DFT results

Within DFT (r2SCAN), OsRe3Ta3Lu in R-3m, No. 166 is found to have a net magnetic moment of 0.00 μB/atom.
KC2Sb in Immm was studied in DFT (r2SCAN), where its net magnetic moment equals 0.00 μB/atom.
Ba4ZrTi3O12 in I4mm was studied in DFT (r2SCAN), where its net magnetic moment equals 0.00 μB/atom.
Ag3Pt5 in R-3m, No. 166 was studied in BEEF-vdW, where its net magnetic moment equals 0.00 μB/atom.
Al6Ga4Mg3Sr4Li3N15 in P1, No. 1 was studied in DFT (r2SCAN), where its net magnetic moment equals 0.00 μB/atom.
NaMo3N4 in P-3m1 was studied in DFT (r2SCAN), where its net magnetic moment equals 0.00 μB/atom.
Within DFT (r2SCAN), Al2BiYO6 in Pmc21, No. 26 is found to have a net magnetic moment of 0.00 μB/atom.
Within DFT (r2SCAN), ZrGaF7 in P21/c, No. 14 is found to have a net magnetic moment of 0.00 μB/atom.
Within DFT (r2SCAN), TlBa4InTa2O12 in R-3 is found to have a net magnetic moment of 0.00 μB/atom.
Co5Hf in F-43m, No. 216 was studied in DFT (r2SCAN), where its net magnetic moment equals 1.29 μB/atom.
Ni2NbIn in Fm-3m was studied in DFT (r2SCAN), where its net magnetic moment equals 0.00 μB/atom.
Ta2Zn2Mg2O9 in P-3c1, No. 165 was studied in hybrid DFT (HSE06), where its net magnetic moment equals 0.00 μB/atom.
Within DFT (r2SCAN), MnFe3N4 in P4mm is found to have a net magnetic moment of 0.92 μB/atom.
Ga2ZnCu3Ni8Ge5 in P1, No. 1 was studied in DFT (r2SCAN), where its net magnetic moment equals 0.00 μB/atom.
Within r2SCAN+rVV10, ZrTmKSe4 in P21/c, No. 14 (remark: 4f moments left out) is found to have a net magnetic moment of 0.00 μB/atom.
Within r2SCAN+U, Ni2MgO3 in Immm, No. 71 is found to have a net magnetic moment of 0.00 μB/atom.
Within DFT (r2SCAN), BiAuCa2 in Fm-3m, No. 225 is found to have a net magnetic moment of 0.00 μB/atom.
Ir5Si4 in P4/m, No. 83 was studied in DFT (r2SCAN), where its net magnetic moment equals 0.00 μB/atom.
Within DFT (r2SCAN), Zr3AsSe in Pnma, No. 62 is found to have a net magnetic moment of 0.00 μB/atom.
Within DFT (r2SCAN), ordered Os2Ge0.5Si2.5 in P21212, No. 18 is found to have a net magnetic moment of 0.00 μB/atom.
Ca2Li4Si2S3 in R-3m, No. 166 was studied in DFT (r2SCAN), where its net magnetic moment equals 0.00 μB/atom.
Within DFT (r2SCAN), NaTiSe4 in P21/c is found to have a net magnetic moment of 0.00 μB/atom.
Within DFT (r2SCAN), ZrMgCu2O4 in P2/m, No. 10 is found to have a net magnetic moment of 0.00 μB/atom.
Within DFT (r2SCAN), GaTlNaKF6 in P42/mmc, No. 131 is found to have a net magnetic moment of 0.00 μB/atom.